Computed values

Formula & Symmetry & Case & Functional & Remark & Result \\
\hline
Mn$_{2}$FeZnC & P4/mmm, no. 123 & - & PBEsol+SOC & - & N(E) within ~0.2 eV of E$_{F}$ 0.913 states/eV per atom; maximum local spin moment 2.232 Bohr magnetons; maximum absolute m$_{orb}$ over all atomic sites 0.063 Bohr magnetons \\
TaPt$_{3}$Se$_{8}$ & C2/m, no. 12 & +1.6% uniaxial deformation along [001] & r2SCAN+D3(BJ) & - & N(E) within ~0.4 eV of E$_{F}$ 0.272 states/eV per atom; E$_{strain}$ 1.877 meV per atom; tension-positive uniaxial stress 1.632 GPa \\
MgZn$_{2}$SeTe$_{2}$ & Immm, no. 71 & - & WC & - & N(E) within ~0.2 eV of E$_{F}$ 0.243 states/eV per atom \\
CrAsS$_{2}$ & C2/m, no. 12 & - & DFT-r2SCAN & - & ρ 4.117 g/cm3; mean NN distance 2.406 Å; cell parameter a 5.893 Å; unit cell dimension b 3.401 Å; lattice parameter c 7.934 Å; β angle of the conventional unit cell 104.3 degrees \\
Cs$_{2}$KInF$_{4}$ & Cm, no. 8 & - & DFT-r2SCAN & - & cell parameter a 8.144 Å; unit cell dimension b 8.567 Å; lattice parameter c 5.711 Å; ρ 4.131 g/cm3; mean NN distance 2.538 Å; β angle of the conventional unit cell 90.18 degrees \\
N & Immm & at 3 GPa & DFT-r2SCAN & doubtful & orientationally averaged effective hole mass (harmonic average) 3.586 m_e \\
Ba$_{2}$HgSe$_{2}$F$_{2}$ & P$\bar{4}$m2, no. 115 & - & DFT-PBEsol & - & θ$_{D}$^el 219.4 K \\
YBiO$_{4}$ & I4$_{1}$/amd, no. 141 & biaxial ε$_{∥}$ = -1.6%, (001) plane & DFT-r2SCAN & - & electron effective mass m* 0.30 m_e \\